Calculated properties

| Formula | Case | Functional | Remark | Result |
|---|---|---|---|---|
| Si-terminated bare CoSi2(111) surface (outermost trilayer Si-Co-Si) | surface Si atom (bonded to 3 Co and 2 Si, and to Br and Ti of the adsorbate; 0.1 Å below the adsorbate-free surface's top heavy atom) beside reacted TiBr4 (split into Br3Ti (on Co and Si) and Br (on Co and Si)), adsorbed at a surface density of 0.91 × 10¹⁴ per cm² | r²SCAN ΔSCF on r²SCAN+rVV10 geometries | its lab check passed, but had no case like this; other products may be lower | Si 2p3/2 core-level binding energy relative to EF (calibrated against one experimental peak) 99.47 eV; binding energy offset of the silicon 2p3/2 photoemission peak from the substrate's own peak 0.08 eV; initial-state term of ΔEB(Si 2p3/2) relative to the substrate line 0.09 eV; Si 2p3/2 XPS shift due to final-state effects, measured from the substrate's own peak -0.01 eV |
| bare NiSi(010), in the setting Pnma, whose b is the shortest axis | surface Si atom (bonded to H, 4 Ni and Si; 0.1 Å above the adsorbate-free surface's top heavy atom) beside intact adsorbed AlHMe2, coverage 0.89 per nm² | PBEsol ΔSCF on r²SCAN+rVV10 geometries | its lab check passed, but had no case like this; the thin slab distorts; the surface is metastable, as it has a lower form; partly dissociated, with a bond stretched by over 18%; at best metastable, as a reacted form is lower | Si 2p3/2 core-level binding energy relative to EF (calibrated against one experimental peak) 99.64 eV; binding energy offset of the silicon 2p3/2 photoemission peak from the substrate's own peak -0.12 eV |
| H-terminated Si0.5Ge0.5(100)-(2×1) (one H per dimer atom) | surface Si atom (bonded to 2 Si and Ge, and to Zn of the adsorbate; level with the adsorbate-free surface's top heavy atom) beside the adsorbed product of the step Si-H* + ZnEt2 → Si-ZnEt* + C2H6, adsorbed at a surface density of 0.82 × 10¹⁴ per cm² | r²SCAN ΔSCF on r²SCAN+rVV10 geometries | its lab check passed, but had no case like this; one random arrangement of the alloy; the product may have lower forms | Si 2p3/2 BE (vs. E_vac of the adsorbate-free surface, one-point calibration to experiment) 103.72 eV; binding energy offset of the silicon 2p3/2 photoemission peak from the substrate's own peak -0.23 eV; initial-state term of ΔEB(Si 2p3/2) relative to the substrate line -0.34 eV; Si 2p3/2 XPS shift due to final-state effects, measured from the substrate's own peak 0.11 eV |
| dried amorphous SiO2, with strained, exposed Si and 1.4 free OH per nm² | surface Si atom (bonded to 4 O, and to N of the adsorbate; 1.0 Å below the adsorbate-free surface's top heavy atom) beside intact adsorbed ZrCp(NMe2)3, coverage 0.69 per nm² | PBEsol ΔSCF on r²SCAN+rVV10 geometries | its lab check passed, but had no case like this; one small patch, and a learned potential made the glass; the surface is metastable, as it has a lower form; partly dissociated, with a bond stretched by over 18%; at best metastable, as a reacted form is lower | Si 2p3/2 BE (vs. E_vac of the adsorbate-free surface, one-point calibration to experiment) 108.26 eV; binding energy offset of the silicon 2p3/2 photoemission peak from the substrate's own peak -0.31 eV |
| bare (0001) β-Si3N4 | surface Si atom (bonded to H and 3 N; 0.2 Å below the adsorbate-free surface's top heavy atom) beside reacted SiH2(NHtBu)2 (split into C8H19N2Si (on N and Si), H (on Si) and 2 × H (on N)), adsorbed at a surface density of 0.67 × 10¹⁴ per cm² | HSE06 ΔSCF on r²SCAN+rVV10 geometries | its lab check passed, but had no case like this; the surface is metastable, as it has a lower form; other products may be lower | Si 2p3/2 BE (vs. E_vac of the adsorbate-free surface, one-point calibration to experiment) 106.82 eV; binding energy offset of the silicon 2p3/2 photoemission peak from the substrate's own peak 0.01 eV |
| Cl-covered Si(100)-p(2×1) with all dimers doubly occupied (one Cl per dimer Si) | surface Si atom (bonded to 3 Si, and to O of the adsorbate; 1.9 Å below the adsorbate-free surface's top heavy atom) beside reacted BuPO3H2 (bonded to the surface, from which Cl came loose), adsorbed at a surface density of 0.42 × 10¹⁴ per cm² | HSE06 ΔSCF on r²SCAN+rVV10 geometries | its lab check passed, but had no case like this; other products may be lower | Si 2p3/2 BE (vs. E_vac of the adsorbate-free surface, one-point calibration to experiment) 106.33 eV; binding energy offset of the silicon 2p3/2 photoemission peak from the substrate's own peak 1.26 eV |
| bare monoclinic HfO2(001) | Si atom (bonded to 3 Cl and Si) of intact adsorbed Si2Cl6, coverage 0.95 per nm² | PBEsol ΔSCF on r²SCAN+rVV10 geometries | its lab check passed, but had no case like this; the surface is metastable, as it has a lower form; at best metastable, as a reacted form is lower | Si 2p3/2 BE (vs. E_vac of the adsorbate-free surface, one-point calibration to experiment) 107.37 eV |